First-principles data

According to r²SCAN, BaPbLaF7 [No. 44] has a cell volume per atom of 15.9 Å³/atom.